Calculated properties

When the transition state of the gas-phase reaction HfCp2Cl2 + cyclo[OSiH2OSiH2OSiH2] → Hf(OSiH2OSiH2OSiH2(cyclo[CHCHCHCHCH]))CpCl2 (singlet path; second reactant: a molecular model of a siloxane ring of three Si; surface modeled: silica) is calculated with ωB97X-D3(BJ) (remark: another of the model's groups binds in the highest saddle, which may lie too low), the Hf-C distance (breaking bond) is 2.55 Å, the Hf-C Mayer bond order (breaking bond) is 0.71, the Si-O distance (breaking bond) is 1.79 Å, the Si-O Mayer bond order (breaking bond) is 0.71, the Hf-O distance (forming bond) is 2.17 Å and the Hf-O Mayer bond order (forming bond) is 0.42. We ran ωB97X-D3(BJ) on the reactant complex of the gas-phase reaction Hf(CH3O)(MeCp)2(CH3) + Si(O)(OSiH3)2 → Hf(OSi(OSiH3)2(cyclo[C(CH3)CHCHCHCH]))(CH3O)(MeCp)(CH3) (singlet; second reactant: a molecular model of a silanone, which is an Si=O; surface modeled: silica) and found that its Hf-C distance (bond that the reaction breaks) is 2.50 Å, its Hf-C Mayer bond order (bond that the reaction breaks) is 1.73, its Hf-O distance (bond that the reaction forms) is 4.48 Å, its Hf-O Mayer bond order (bond that the reaction forms) is 0.00, its Si-C distance (bond that the reaction forms) is 4.25 Å and its Si-C Mayer bond order (bond that the reaction forms) is 0.00. We ran ωB97X-D3(BJ) on the metathesis reaction Hf(CH$_{3}$)$_{3}$F + Al(CH$_{3}$)$_{3}$ → Hf(CH$_{3}$)$_{4}$ + Al(CH$_{3}$)$_{2}$F in the gas phase and found that its Hf-C distance (new bond in the first product) is 2.22 Å, its Hf-C Mayer bond order (new bond in the first product) is 1.01, its Hirshfeld charge on the Hf in the first product is 0.80 e, its Al-F distance (new bond in the second product) is 1.67 Å, its Al-F Mayer bond order (new bond in the second product) is 1.06 and its Hirshfeld charge on the Al in the second product is 0.65 e. When gaseous Hf(iPr)(NMe2)3⁺ (doublet, cation of: tris(dimethylamido)(isopropyl)hafnium) is calculated with ωB97X-D3(BJ), the Hf-C distance (center to ligand) is 2.500 Å, the Hf-N distance (center to ligand) is 1.995 Å, the smallest C-Hf-N angle is 104 degrees, the largest C-Hf-N angle is 109 degrees, the smallest N-Hf-N angle is 112 degrees and the largest N-Hf-N angle is 113 degrees. We ran ωB97X-D3(BJ) on the transition state of the gas-phase reaction Hf(MeCp)2(CH3)2 + SiF(OH)(OSiH3)2 → Hf(OSiF(OSiH3)2)(MeCp)2(CH3) + CH4 (singlet path; second reactant: a molecular model of a silanol beside a fluoride; surface modeled: silica) and found that its Hf-C distance (breaking bond) is 2.49 Å, its Hf-C Mayer bond order (breaking bond) is 0.77, its H-O distance (breaking bond) is 1.04 Å, its H-O Mayer bond order (breaking bond) is 0.60, its Hf-O distance (forming bond) is 2.35 Å and its Hf-O Mayer bond order (forming bond) is 0.33.